Computed values

* zinc blende GaAs, Cl_As defect, neutral, Cl relaxed off the site, 1e20 defects/cm³: HSE06 (partly with r²SCAN force constants) + T-matrix and Boltzmann transport (remark: the same calculation in r2SCAN missed its lab check; rough, as an atom is too loosely held to be harmonic) κL reduction at 300 K 71 %, thermal resistivity increment ΔW (300 K) 53 m K/kW
* interstitial H in amorphous InGaZnO4 (cooled at 3 K/ps), 168-atom sample no. 1, Fermi level at the conduction band minimum, against ½H2: DFT-HSE06 (remark: a learned potential made the glass; the activation energy is too high, to judge by measurements; corrected for the glass's own relaxation) combined formation (lowest) and long-range migration energy, E_f + Eb, in the +1 charge state 0.41 eV
* α-cristobalite SiO2(101) with a single-silanol density of 4.9 nm⁻², reaction O-Si(OEt)3* + H → O-Si(OEt)2(OCHMe)* + H2 (hydrogen abstraction by a radical; following O-H* + Si(OEt)4 → O-Si(OEt)3* + EtOH; the grafted Si is bonded to one O of the surface), 1.63 nm² cell: HSE06-D3(BJ)//r²SCAN+rVV10 with a CCSD(T) cluster correction (remark: not checked against measurements) ΔE from infinitely separated reactants to infinitely separated products -0.19 eV, ΔE_rxn from separated reactants to products still adsorbed on the surface -0.24 eV, energy required to desorb the gaseous product 0.05 eV
* [Nb(SO4)(OH)3(H2O)2] in aqueous solution, distorted octahedral, singlet, ligand bound by 1 sulfuryl O; ligand, in any protonation state: sulfate: ωB97M-V/SMD//B3LYP-D4 with no outer waters orbital energy of the HOMO -10.456 eV, LUMO eigenvalue (state may have diffuse character) -0.049 eV, gas-to-solution transfer energy (continuum solvent model) -218.5 kJ mol⁻¹, molecular dipole moment 17.84 D